TiPt2Au [P4/mmm]; r²SCAN; ρ × λ (worst axis) 26.3 ×10⁻¹⁶ Ω m²
Sr3Y2BiCu3FeO12 [Amm2]; r²SCAN+U shifted to the HSE06 gap; refractive index for 589 nm light polarised parallel to the a-axis 2.49; RI at 589 nm (along b) 2.49; refractive index n in the crystallographic c direction at λ = 589 nm 2.08
Mg2Ag4Zn [Cmmm]; r²SCAN; bulk modulus B0 75 GPa
BaPtGa [P213]; r²SCAN; barium 5p occupation number per atom 6.0; barium 5p band centre (filled states only, Fermi level at zero) -13.87 eV; platinum 5d occupation number per atom 9.2; platinum 5d band centre (filled states only, Fermi level at zero) -3.20 eV; gallium 4s occupation number per atom 1.5; gallium 4s band centre (filled states only, Fermi level at zero) -6.23 eV
Rb2PuTe3 [C2/m]; r²SCAN+rVV10; Bader partial charge averaged over Rb sites 0.78 e; Bader partial charge averaged over Pu sites 1.65 e; Bader partial charge averaged over Te sites -1.07 e
SrMg2CrN4 [Pmn21]; r²SCAN; Cr–N nearest-neighbor distance 1.72 Å; Mg–N nearest-neighbor distance 2.07 Å; Sr–N nearest-neighbor distance 2.48 Å
KH3As4O12 [P1]; r²SCAN; electron m* at 14° relative to the a axis 0.48 m₀; conduction-band effective mass 7° off the ac-plane normal 0.58 m₀; effective electron mass at 14° to the [10−1] direction 0.70 m₀
K3TlCl6 [P21/c]; r²SCAN+rVV10 shifted to the HSE06 gap; direct absorption onset at α = 1 μm⁻¹ 4.06 eV; calculated energy difference ΔE (absorption onset minus band gap) 0.11 eV; direct absorption onset at α = 10 μm⁻¹ 4.17 eV; direct absorption coefficient at 589 nm 0.00 per μm; η_max of an ideal 0.5 μm thick solar cell (direct transitions only) 0.0 %
Ca2IrAgN [P4/mmm]; r²SCAN; Bader partial charge averaged over Ca sites 1.40 e; Bader partial charge averaged over Ir sites -0.43 e; Bader partial charge averaged over Ag sites -0.99 e; Bader partial charge averaged over N sites -1.38 e
Sc2CuIn [P4/mmm]; r²SCAN; L* (CIELAB colour) 75; CIE a* 1; CIE 1976 b* coordinate 4; C* (CIELAB color) 4
Bi5S7 [C2/m]; r²SCAN+rVV10; electronic DOS at the Fermi energy 0.31 per eV per atom
TaRu2P [Pnma]; r²SCAN; unscreened plasma frequency 2.12 eV; Fermi velocity vF (rms) 2.87 ×10⁵ m/s; bulk resistivity × electron mean free path 32.3 ×10⁻¹⁶ Ω m²; minimum plasma frequency 1.95 eV; Drude plasma energy (maximum over directions) 2.34 eV; ρ × λ (best axis) 26.6 ×10⁻¹⁶ Ω m²